SCAN+rVV10 run on (112̄0) trigonal Ag₅Al surface (P3̄m1, trigonal), t_film = 8.7 Å (remark: doubtful) finished: density of states within about 0.2 eV of the Fermi energy = 0.368 states/eV per atom